Compound	System	Functional	Remark	Workfunction [eV]
C	two-dimensional crystal, +1.6% biaxial strain in its plane	AM05	doubtful	4.57